[PBEsol] brannerite cadmium metavanadate, (010)-oriented surface, 5.3 Å slab: VBM depth below vacuum = 7.0 eV
[r2SCAN+D3(BJ)] orthorhombic SrBiO₂Cl [No. 63], (100)-oriented surface, 8.5 Å slab: electron affinity χ = 3.9 eV
[PBE] tetragonal MoFePtNi [No. 99], (110)-oriented surface, 7.6 Å slab: density of states within about 0.2 eV of the Fermi energy = 0.932 states/eV per atom, spin polarization near E_F = -35.03 %, largest local magnetic moment (spin contribution) = 2.992 Bohr magnetons
[PBEsol] FeB [Pnma], (001) surface, 7.9 Å film: density of states within about 0.2 eV of the Fermi energy = 0.685 states/eV per atom, spin polarization near E_F = -47.58 %, largest local magnetic moment (spin contribution) = 1.787 Bohr magnetons
[revPBE] tetragonal AgFeAs [No. 129] (remark: doubtful): density of states within about 0.2 eV of the Fermi energy = 0.453 states/eV per atom
[r2SCAN] Mg₂Ag, (001) surface slab, with a thickness of about 10 Å: work function = 3.4 eV
[optB88-vdW] germanium (Ge), neutral vacancy (V_{Ge}), supercell size: 32 atoms: density of states within about 0.4 eV of the Fermi energy = 0.235 states/eV per atom
[PBE] hexagonal molybdenum mononitride (MoN) [No. 194], neutral interstitial boron (Bᵢ), 32-atom supercell, Mo-rich conditions (remark: doubtful: it includes the strain energy of another functional's geometry): formation energy = 4.8 eV